PET-MAD-S 1.6 (machine-learned potential) predicts that LaCuPCl (R3m) has an elastic constant C11 of 50.23 GPa, an elastic constant C12 of 25.29 GPa, an elastic constant C13 of 28.42 GPa, an elastic constant C33 of 76.40 GPa and an elastic constant C44 of -6.40 GPa.
SevenNet-0 (machine-learned potential) gives Fe₂PtNi (I4/mmm) an elastic constant C11 of 96.62 GPa, an elastic constant C12 of 101.6 GPa, an elastic constant C13 of 100.3 GPa, an elastic constant C33 of 255.1 GPa and an elastic constant C44 of 70.34 GPa.
SevenNet-0 (machine-learned potential) gives IrPdGe (P4/nmm) an elastic constant C11 of 177.5 GPa, an elastic constant C12 of 148.8 GPa, an elastic constant C13 of 144.2 GPa, an elastic constant C33 of 289.1 GPa and an elastic constant C44 of -26.72 GPa.
DFT (r2SCAN) gives ZrS₂ (Fm3̄m) an elastic constant C11 of 239.5 GPa, an elastic constant C12 of 47.88 GPa and an elastic constant C44 of -0.95 GPa.
SevenNet-l3i5 (machine-learned potential) gives InAlO₂ (R3̄m) an elastic constant C11 of 225.1 GPa, an elastic constant C12 of 76.28 GPa, an elastic constant C13 of 52.17 GPa, an elastic constant C33 of 303.6 GPa and an elastic constant C44 of -15.63 GPa.
DFT (PBE) predicts that Ca₂PbP₂ (P4̄m2) (remark: doubtful: the cell is unstable against strain in DFT) has an elastic constant C11 of 82.90 GPa, an elastic constant C12 of 30.15 GPa, an elastic constant C13 of 26.21 GPa, an elastic constant C33 of 84.79 GPa and an elastic constant C44 of -15.90 GPa.
PET-OMAD-S (machine-learned potential) predicts that InPb (Pm3̄m) has an elastic constant C11 of 43.00 GPa, an elastic constant C12 of 44.69 GPa and an elastic constant C44 of 12.85 GPa.
DFT-LDA gives Mg₂BiBr (R3m) (remark: doubtful) an elastic constant C11 of 46.35 GPa, an elastic constant C12 of 36.84 GPa, an elastic constant C13 of 13.09 GPa, an elastic constant C33 of 11.44 GPa and an elastic constant C44 of 7.73 GPa.
MACE-MPA-0 (machine-learned potential) predicts that PbTiO3 (R3m) (remark: doubtful: the cell is unstable against strain in DFT) has an elastic constant C11 of 222.7 GPa, an elastic constant C12 of 81.05 GPa, an elastic constant C13 of 39.60 GPa, an elastic constant C33 of 172.9 GPa and an elastic constant C44 of -19.06 GPa.
PET-OMat-S (machine-learned potential) gives TaNbCl₈ (P422) an elastic constant C11 of 5.87 GPa, an elastic constant C12 of -1.05 GPa, an elastic constant C13 of 0.61 GPa, an elastic constant C33 of 117.2 GPa and an elastic constant C44 of 0.53 GPa.
MACE-MPA-0 (machine-learned potential) predicts that MnNiAg2 (P4/mmm) has an elastic constant C11 of 102.8 GPa, an elastic constant C12 of 121.0 GPa, an elastic constant C13 of 89.17 GPa, an elastic constant C33 of 168.2 GPa and an elastic constant C44 of 64.35 GPa.
DFT (PBEsol) predicts that GeCO4 (F-43m) has an elastic constant C11 of 180.3 GPa and an elastic constant C12 of 143.9 GPa.
DFT (PBE) predicts that Cu₃Bi (Fm3̄m) (remark: doubtful: the cell is unstable against strain in DFT) has an elastic constant C11 of 72.36 GPa, an elastic constant C12 of 94.00 GPa and an elastic constant C44 of -44.50 GPa.
PET-MAD-S 1.6 (machine-learned potential) gives SrSn₂ (P6/mmm) (on the lattice of SrGa2) an elastic constant C11 of 172.6 GPa, an elastic constant C12 of 225.7 GPa, an elastic constant C13 of 53.10 GPa, an elastic constant C33 of 97.21 GPa and an elastic constant C44 of 33.68 GPa.
SevenNet-l3i5 (machine-learned potential) predicts that LaN (Fm-3m) (on the lattice of InN) has an elastic constant C11 of 666.1 GPa, an elastic constant C12 of 244.2 GPa and an elastic constant C44 of -25.42 GPa.
MACE-MPA-0 (machine-learned potential) predicts that AgSbSSe (R3m) has an elastic constant C11 of 43.80 GPa, an elastic constant C12 of 49.28 GPa, an elastic constant C13 of 13.89 GPa, an elastic constant C33 of 29.64 GPa and an elastic constant C44 of 1.55 GPa.
DFT (PBEsol) predicts that CsInCl₄ (R3̄m) (remark: doubtful: the cell is unstable against strain in DFT) has an elastic constant C11 of 13.28 GPa, an elastic constant C12 of 51.84 GPa, an elastic constant C13 of 21.58 GPa, an elastic constant C33 of 34.27 GPa and an elastic constant C44 of 16.25 GPa.
DFT (PBEsol) predicts that Ga₂AsBi (P4̄m2) (remark: doubtful: the cell is unstable against strain in DFT) has an elastic constant C11 of 42.57 GPa, an elastic constant C12 of 76.03 GPa, an elastic constant C13 of 37.76 GPa, an elastic constant C33 of 74.21 GPa, an elastic constant C44 of 19.99 GPa and a shear modulus (Hill average) of 23.72 GPa.
PET-OMat-S (machine-learned potential) gives InBN₂ (R3m) (remark: doubtful: the cell is unstable against strain in DFT) an elastic constant C11 of -168.9 GPa, an elastic constant C12 of 491.2 GPa, an elastic constant C13 of 103.5 GPa, an elastic constant C33 of 488.9 GPa and an elastic constant C44 of 47.82 GPa.
PET-OMAD-S (machine-learned potential) predicts that zinc blende WC has an elastic constant C11 of 315.0 GPa, an elastic constant C12 of 265.0 GPa and an elastic constant C44 of -21.18 GPa.
PET-OMAD-S (machine-learned potential) predicts that rutile WO2 (P42/mnm) (on the lattice of IrO2) has an elastic constant C11 of 271.5 GPa, an elastic constant C12 of 388.2 GPa, an elastic constant C13 of 439.4 GPa, an elastic constant C33 of 263.5 GPa and an elastic constant C44 of -63.09 GPa.
MACE-MPA-0 (machine-learned potential) predicts that CoPtCu₄ (R3̄m) has an elastic constant C11 of 80.90 GPa, an elastic constant C12 of 93.27 GPa, an elastic constant C13 of 94.56 GPa, an elastic constant C33 of 123.1 GPa and an elastic constant C44 of 17.94 GPa.
MACE-MPA-0 (machine-learned potential) gives HgSiCS (P3m1) (remark: doubtful: it relaxed to a cell whose proportions differ from the given one's by over 8%) an elastic constant C11 of 91.93 GPa, an elastic constant C12 of 84.12 GPa, an elastic constant C13 of 77.49 GPa, an elastic constant C33 of 87.31 GPa and an elastic constant C44 of -14.60 GPa.
DFT (r2SCAN) gives Nb (Fm3̄m) (remark: doubtful: the cell is unstable against strain in DFT) an elastic constant C11 of -18.54 GPa, an elastic constant C12 of 263.2 GPa and an elastic constant C44 of -43.32 GPa.
MACE-MPA-0 (machine-learned potential) predicts that Mo₃TiN₄ (R3̄m) has an elastic constant C11 of 440.8 GPa, an elastic constant C12 of 228.7 GPa, an elastic constant C13 of 216.4 GPa, an elastic constant C33 of 403.5 GPa and an elastic constant C44 of -581.1 GPa.
SevenNet-0 (machine-learned potential) predicts that FePtPd2 (F-43m) has an elastic constant C11 of 163.9 GPa, an elastic constant C12 of 189.5 GPa and an elastic constant C44 of 62.71 GPa.
SevenNet-0 (machine-learned potential) gives Sn₂Pd₃Ge (R3̄m) an elastic constant C11 of 116.4 GPa, an elastic constant C12 of 84.10 GPa, an elastic constant C13 of 82.68 GPa, an elastic constant C33 of 157.6 GPa and an elastic constant C44 of -5.94 GPa.
PET-OMat-S (machine-learned potential) predicts that TlScTe₂ (P4/mmm) has an elastic constant C11 of 45.96 GPa, an elastic constant C12 of 56.60 GPa, an elastic constant C13 of 27.40 GPa, an elastic constant C33 of 85.62 GPa and an elastic constant C44 of -1.84 GPa.
PET-OMat-S (machine-learned potential) predicts that Lu₂AlAs₃ (P6̄m2) has an elastic constant C11 of 120.5 GPa, an elastic constant C12 of 42.68 GPa, an elastic constant C13 of 41.35 GPa, an elastic constant C33 of 162.1 GPa and an elastic constant C44 of -212.7 GPa.
SevenNet-0 (machine-learned potential) gives NiAuCo₂In₂ (P3m1) an elastic constant C11 of 153.5 GPa, an elastic constant C12 of 133.0 GPa, an elastic constant C13 of 90.65 GPa, an elastic constant C33 of 161.0 GPa and an elastic constant C44 of 10.95 GPa.
PET-OMat-S (machine-learned potential) predicts that GeTiO₄ (F4̄3m) (on the lattice of GeSiO4) has an elastic constant C11 of 193.5 GPa, an elastic constant C12 of 205.3 GPa and an elastic constant C44 of -3.94 GPa.
MACE-MPA-0 (machine-learned potential) gives MnRhCd2 (Fm-3m) (remark: doubtful: the cell is unstable against strain in DFT) an elastic constant C11 of 83.78 GPa, an elastic constant C12 of 104.9 GPa and an elastic constant C44 of 79.72 GPa.